Calculated properties

formula	space group	method	compression modulus [GPa]
monoclinic Na3Li3As2	#11	DFT-r2SCAN	29